Simulation summary

## gaseous Cr(CO)5(NCMe), name: (acetonitrile)pentacarbonylchromium
ωB97M-V//ωB97X-D3(BJ) results
Cr 3d share of the orbital emptied by vertical ionization: 69 %
O 2p share of the orbital emptied by vertical ionization: 15 %
C 2p share of the orbital emptied by vertical ionization: 13 %
root-mean-square radius of the orbital emptied by vertical ionization: 1.7 Å